Computed values

compound & space group & case & method & result \\
\hline
tetragonal Pd$_2$NiPtGe$_2$ & #115 & - & PBEsol & density of states within about 0.2 eV of the Fermi energy 0.189 states/eV per atom \\
monoclinic CrAsSe$_4$ & #12 & spins up-up-down & r2SCAN+rVV10 & net magnetic moment μ 0.13 Bohr magnetons per atom \\
monoclinic Pb$_2$Ag$_2$Bi$_2$Se$_3$S$_3$ & #6 & - & MACE-MPA-0 (machine-learned potential) & mean atomic volume 27.5 Å^3/atom \\
monoclinic W$_3$Ta$_2$NbAl$_2$ & #6 & - & r²SCAN & density of states within about 0.2 eV of the Fermi energy 0.871 states/eV per atom \\
Mn2FeSi & I4/mmm & - & PBEsol+DMFT & max. long-lived d moment (PM state) 2.396 Bohr magnetons; largest equal-time local magnetic moment of any d shell 2.827 Bohr magnetons \\
monoclinic CaSF & #12 & - & r²SCAN & effective mass of electrons 0.83 m_e \\
triclinic Li$_4$Bi$_2$Al$_2$Se$_3$S$_5$ & #1 & on the lattice of Li4Tl2Al2Se3S5 & r²SCAN & effective mass of electrons 0.57 m_e \\
trigonal AlInCr$_2$O$_8$ & #164 & - & MS-PBEl & mean atomic volume 15.4 Å^3/atom \\